- Na$_2$TiTe$_3$ in C2/m, No. 12: r2SCAN+rVV10 cell volume per atom 28 Å3/atom
- Ba$_4$CaPdSi$_8$B$_4$O$_{28}$ in Fmm2, No. 42: PBE0 cell volume per atom 13 Å3/atom
- Ca3Al3N5 in P-1: r2SCAN+rVV10 cell volume per atom 13 Å3/atom
- Y$_7$Al$_{24}$VO$_{48}$ in P1, No. 1: r2SCAN meta-GGA cell volume per atom 11 Å3/atom